{"formula": "zincblende Si0.5Ge0.5", "case": "complex of B substituting for Si and interstitial F, an ordered alloy, charge -1, spin 1/2, about C3v symmetry, nucleus: Si with 4 Ge at 2.36 to 2.40 Å, 2.36 Å from the atom with the most spin, mean of 3 alike", "xc": "r2SCAN on HSE06 geometries", "remark": "this charge is never the stable one; probably depends on the cell's size", "N↑ − N↓ in the atom's Voronoi cell [electrons]": 0.042}
{"formula": "A-lanthanum oxide", "case": "complex of F substituting for O and N substituting for O, charge -1, spin 1/2, on the O site with 6 La at a mean 2.73 Å and the O site with 4 La at a mean 2.39 Å, about Cs symmetry, nucleus: La with 7 O at 2.36 to 2.90 Å, with the most spin, mean of 2 alike", "xc": "HSE06", "remark": "this charge is never the stable one; the defect's images may have set the spin's place", "N↑ − N↓ in the atom's Voronoi cell [electrons]": 0.103, "s-projected spin magnetization within the atom's PAW sphere [electrons]": 0.001, "spin-up minus spin-down p occupation in the atom's PAW sphere [electrons]": 0.004, "integrated d spin density inside the atomic PAW sphere [electrons]": 0.045, "N_f↑ − N_f↓ in the atom's PAW sphere [electrons]": 0.011}
{"formula": "anatase titanium dioxide", "case": "complex of Y substituting for Ti and interstitial H, charge +1, spin 1/2, about Cs symmetry, nucleus: O with 3 Ti at 1.92 to 2.00 Å, 2.67 Å from the atom with the most spin, mean of 2 alike", "xc": "r2SCAN on HSE06 geometries", "remark": "a lower, rearranged state exists", "N↑ − N↓ in the atom's Voronoi cell [electrons]": 0.046}
{"formula": "argutite (germanium dioxide)", "case": "Ir substituting for Ge, charge 0, spin 1/2, about D2h symmetry, nucleus: Ir with 6 O at 1.94 to 1.97 Å, part of the defect and with the most spin", "xc": "r2SCAN on HSE06 geometries", "N↑ − N↓ in the atom's Voronoi cell [electrons]": 0.642}
{"formula": "4H-silicon carbide", "case": "complex of Sc substituting for Si and interstitial F, 4H polytype, charge +1, spin 1/2, on the quasi-cubic site of Si, about Cs symmetry, nucleus: F with 1 C at 1.45 Å and 1 Sc at 1.88 Å, part of the defect, 2.48 Å from the atom with the most spin", "xc": "r2SCAN on HSE06 geometries", "N↑ − N↓ in the atom's Voronoi cell [electrons]": 0.018}
{"formula": "HfO2", "sg": "Pca21", "case": "Sc on Hf's site next to Ta on Hf's site, charge -1, spin 1/2, about C1 symmetry, nucleus: Ta with 7 O at 1.98 to 2.33 Å, part of the defect and with the most spin", "xc": "HSE06", "remark": "the electron may be partly the host's own", "N↑ − N↓ in the atom's Voronoi cell [electrons]": 0.712, "s-projected spin magnetization within the atom's PAW sphere [electrons]": 0.088, "spin-up minus spin-down p occupation in the atom's PAW sphere [electrons]": 0.001, "integrated d spin density inside the atomic PAW sphere [electrons]": 0.705, "N_f↑ − N_f↓ in the atom's PAW sphere [electrons]": 0.001}
{"formula": "germanium-I", "case": "complex of the vacancy and interstitial F, at the measured lattice, charge -1, spin 1, about Cs symmetry, nucleus: Ge with 3 Ge at 2.47 to 2.53 Å, 3.36 Å from the atom with the most spin", "xc": "HSE06", "remark": "the ground state is unsure; probably depends on the cell's size", "N↑ − N↓ in the atom's Voronoi cell [electrons]": 0.169, "s-projected spin magnetization within the atom's PAW sphere [electrons]": 0.070, "spin-up minus spin-down p occupation in the atom's PAW sphere [electrons]": 0.047, "integrated d spin density inside the atomic PAW sphere [electrons]": 0.002}
{"formula": "tetragonal HfSiO4 (hafnium silicate)", "sg": "I41/amd, #141", "case": "complex of La substituting for Hf and an O-site vacancy, charge +2, spin 1/2, about C1 symmetry, nucleus: Si with 4 O at 1.61 to 1.65 Å, 2.88 Å from the atom with the most spin", "xc": "PBEsol on HSE06 geometries", "remark": "the defect's images may have set the spin's place", "N↑ − N↓ in the atom's Voronoi cell [electrons]": -0.001}
{"formula": "ordered Hf0.5Zr0.5O2", "sg": "Pc, #7", "case": "W substituting for Hf, polar orthorhombic phase, Hf and Zr in alternate (001) planes, charge -1, spin 3/2, about C1 symmetry, nucleus: Zr with 7 O at 2.05 to 2.29 Å, 3.42 Å from the atom with the most spin", "xc": "r2SCAN on HSE06 geometries", "N↑ − N↓ in the atom's Voronoi cell [electrons]": 0.018}
{"formula": "2H-aluminum nitride", "case": "complex of Be substituting for Al and Sc substituting for Al, charge 0, spin 1/2, about C1 symmetry, nucleus: Sc with 4 N at 2.04 to 2.08 Å, part of the defect, 3.78 Å from the atom with the most spin", "xc": "HSE06", "N↑ − N↓ in the atom's Voronoi cell [electrons]": -0.001, "integrated d spin density inside the atomic PAW sphere [electrons]": -0.001}
{"formula": "cubic diamond (carbon)", "case": "complex of Mg at a substitutional site and Si at a substitutional site, charge -1, spin 1/2, about Cs symmetry, nucleus: C with 2 C at 1.44 to 1.45 Å, 1 Mg at 1.80 Å and 1 Si at 1.94 Å, with the most spin", "xc": "r2SCAN on HSE06 geometries", "N↑ − N↓ in the atom's Voronoi cell [electrons]": 0.439}
{"formula": "zincblende indium phosphide", "case": "Na substituting for In, charge -1, spin 1/2, about C3v symmetry, nucleus: In with 4 P at 2.55 to 2.56 Å, 6.18 Å from the atom with the most spin, mean of 3 alike", "xc": "HSE06", "N↑ − N↓ in the atom's Voronoi cell [electrons]": 0.006, "spin-up minus spin-down p occupation in the atom's PAW sphere [electrons]": 0.007, "integrated d spin density inside the atomic PAW sphere [electrons]": 0.002}
{"formula": "diamond cubic silicon", "sg": "Fd-3m, #227", "case": "complex of Sb at a substitutional site and Te at a substitutional site, charge 0, spin 1/2, about C3v symmetry, nucleus: Te with 3 Si at 2.56 to 2.57 Å and 1 Sb at 3.25 Å, part of the defect, 2.56 Å from the atom with the most spin", "xc": "r2SCAN on HSE06 geometries", "remark": "the cell is far too small for this state", "N↑ − N↓ in the atom's Voronoi cell [electrons]": 0.021}
{"formula": "zincblende gallium phosphide", "case": "complex of N substituting for P and S substituting for P, charge 0, spin 1/2, about Cs symmetry, nucleus: Ga with 4 P at 2.36 to 2.37 Å, 7.33 Å from the atom with the most spin", "xc": "r2SCAN on HSE06 geometries", "remark": "this charge is never the stable one", "N↑ − N↓ in the atom's Voronoi cell [electrons]": 0.014}
{"formula": "sinoite (disilicon dinitride oxide)", "case": "Mn substituting for Si, charge -2, spin 5/2, about C1 symmetry, nucleus: Si with 1 O at 1.64 Å and 3 N at 1.64 to 1.75 Å, 3.21 Å from the atom with the most spin", "xc": "HSE06", "N↑ − N↓ in the atom's Voronoi cell [electrons]": 0.012, "s-projected spin magnetization within the atom's PAW sphere [electrons]": 0.002, "spin-up minus spin-down p occupation in the atom's PAW sphere [electrons]": 0.004, "integrated d spin density inside the atomic PAW sphere [electrons]": 0.004}
{"formula": "monoclinic ZrO2", "sg": "P21/c", "case": "Cl on O's site next to interstitial H, charge -1, spin 1/2, on the O site with 3 Zr at a mean 2.09 Å, about C1 symmetry, nucleus: Zr with 7 O at 2.05 to 2.28 Å, 3.17 Å from the atom with the most spin", "xc": "DD-PBE0 on HSE06 geometries", "N↑ − N↓ in the atom's Voronoi cell [electrons]": 0.121}
{"formula": "zincblende gallium arsenide", "case": "Ti substituting for Ga, charge 0, spin 1/2, about D2d symmetry, nucleus: Ga with 4 As at 2.45 to 2.46 Å, 4.04 Å from the atom with the most spin, mean of 8 alike", "xc": "DD-PBE0 on HSE06 geometries", "N↑ − N↓ in the atom's Voronoi cell [electrons]": 0.008}
{"formula": "theta-alumina", "case": "complex of Ga substituting for Al and Si substituting for Al, charge 0, spin 1/2, on the Al site with 4 O at a mean 1.77 Å and the Al site with 4 O at a mean 1.77 Å, about C1 symmetry, nucleus: Si with 4 O at 1.66 to 1.72 Å, part of the defect and with the most spin", "xc": "DD-PBE0 on HSE06 geometries", "remark": "this charge is never the stable one", "N↑ − N↓ in the atom's Voronoi cell [electrons]": 0.262}
{"formula": "β-gallium oxide", "case": "complex of Fe substituting for Ga and Li substituting for Ga, charge -1, spin 2, on the Ga site with 4 O at a mean 1.84 Å and the Ga site with 6 O at a mean 2.00 Å, about C1 symmetry, nucleus: Fe with 6 O at 1.70 to 2.12 Å, part of the defect and with the most spin", "xc": "DD-PBE0 on HSE06 geometries", "N↑ − N↓ in the atom's Voronoi cell [electrons]": 3.583}
{"formula": "rutile SnO2", "sg": "P42/mnm", "case": "Cd on Sn's site, charge 0, spin 1, about D2h symmetry, nucleus: Sn with 6 O at 2.06 Å, 7.07 Å from the atom with the most spin, mean of 2 alike", "xc": "DD-PBE0 on HSE06 geometries", "N↑ − N↓ in the atom's Voronoi cell [electrons]": 0.001}
{"formula": "c-indium oxide", "case": "complex of Mo substituting for In and the O self-interstitial, charge 0, spin 1/2, on the In site with 6 O at a mean 2.19 Å, about C1 symmetry, nucleus: In with 6 O at 2.12 to 2.22 Å, 3.32 Å from the atom with the most spin", "xc": "DD-PBE0 on HSE06 geometries", "N↑ − N↓ in the atom's Voronoi cell [electrons]": 0.004}
{"formula": "bixbyite yttrium oxide", "case": "Fe substituting for Y, charge 0, spin 5/2, on the Y site with 6 O at a mean 2.28 Å, about S6 symmetry, nucleus: Fe with 6 O at 2.12 to 2.13 Å, part of the defect and with the most spin", "xc": "HSE06", "N↑ − N↓ in the atom's Voronoi cell [electrons]": 4.328, "s-projected spin magnetization within the atom's PAW sphere [electrons]": 0.014, "spin-up minus spin-down p occupation in the atom's PAW sphere [electrons]": 0.013, "integrated d spin density inside the atomic PAW sphere [electrons]": 4.249}